Simulation summary

trigonal Sn₄Ge₈Se₃STe₈ (P3m1) / RPBE (remark: doubtful: it includes the strain energy of another functional's geometry) / formation energy referenced to the P3m1 phases of SnGe₂SeTe₂ and SnGe₂STe₂: 0.138 meV atom⁻¹
trigonal Sn₄Ge₈SeS₃Te₈ (P3m1) / RPBE (remark: doubtful: it includes the strain energy of another functional's geometry) / formation energy referenced to the P3m1 phases of SnGe₂SeTe₂ and SnGe₂STe₂: 0.323 meV atom⁻¹